Calculated properties

niobium subnitride (space group P$\bar{3}$1m, #162), vacancy-mediated lanthanum diffusion, replacing niobium, with a niobium-site vacancy as its partner
functional: r²SCAN
remark: not checked against measurements
solute–vacancy binding enthalpy at 0 K (positive when the pair is bound): 1.17 eV